Calculated properties

At the ωB97M-V with measured sublimation enthalpies level, the reaction Ru(EtCp)(dmpd)(g) + chd(g) → Ru(s) + cyclo[C(CHCH3)CHCHCHCH](g) + cyclo[CH2CH2CH2CH2CHCH](g) + 2 CH3CCH(g) + 1/2 C2H4(g) (chd: 1,3-cyclohexadiene, dmpd: 2,4-dimethylpentadienyl) (remark: this method missed its lab check) shows a reaction enthalpy ΔH at T = 298 K of 3.22 eV.
According to CCSD(T) with measured sublimation enthalpies, the reaction MoO2(acac)2(g) + 1/6 O3(g) → Mo(s) + 7/2 CH3CHO(g) + 3 CO(g) (acac: acetylacetonate) has a reaction enthalpy ΔH at T = 298 K of 2.75 eV.